DFT results

Compound	System	Method	Segregation energy (from the interior of GaAs) [eV]	Segregation energy (from the interior of Al0.5Ga0.5As) [eV]	Partition energy (inside Al0.5Ga0.5As less inside GaAs) [eV]
Al₀.₅Ga₀.₅As/GaAs(001) heterojunction with an interfacial F interstitial	1.56×10¹⁴ per cm²	DFT (r2SCAN)	-0.85	-0.06	-0.79